Computed values

According to r2SCAN, Ca₂NiS in Cmcm, orthorhombic has a charge-current spin polarization P_j (majority spin positive) of 0.00 %, a ħω_p (minimum over directions) of 0.35 eV, a maximum plasma frequency over all directions of 2.82 eV, a resistivity–mean free path product of 48.1 10⁻¹⁶ Ω m², a resistivity times electron mean free path along the axis where the product is smallest of 23.1 10⁻¹⁶ Ω m² and an rms group velocity of electrons at the Fermi energy of 4.14 10⁵ m/s.
According to r2SCAN, BGe₂IrOs₂Sc₃ in Amm2, orthorhombic has a formation energy of -0.8 eV per atom.
At the r2SCAN+U level, CrF₆Mo in R3̄, rhombohedral shows a calculated density of 4.23 g/cm^3 and an energy relative to competing phases of -6 meV/atom.
At the r2SCAN level, BeRh₄Si₂ in Pnma, orthorhombic shows a volume per atom of 12 Å^3/atom.